When CuHfKSTe2 (Cmcm, orthorhombic) is calculated with HSE, the calculated band gap Eg is 0.54 eV.

We ran HSE on In3SbSe3 (Pm, monoclinic) and found that its calculated band gap Eg is 0.95 eV.

We ran revTPSS on γ-Ir2Zn11 and found that its calculated band gap Eg is 0.00 eV.

We ran HSE on CuMo3S8V (Pnma, orthorhombic) and found that its calculated band gap Eg is 1.04 eV.

When Ti2CoAl2Si (Cmcm) is calculated with r²SCAN, the calculated band gap Eg is 0.00 eV.

We ran r²SCAN on CdHfO3 (cadmium hafnate) (R-3, rhombohedral) and found that its calculated band gap Eg is 3.58 eV.

When Sb4Sr11Te5 (Cc, monoclinic) is calculated with HSE, the calculated band gap Eg is 2.06 eV.

When AlCO21V5Zn5 (P1, triclinic) (spin polarisation off) is calculated with r2SCANh, the calculated band gap Eg is 3.43 eV.